Computed values

MoSi$_{2}$ (I4/mmm, No. 139), vacancy on the Si sublattice at the (110)-plane stacking fault, fault vector 1/4[1$\bar{1}$1] | DFT (r2SCAN) (remark: not checked against measurements) | ΔE$_{seg}$ (site adjacent to the fault plane, nearest position, negative = segregation favored) -0.670 eV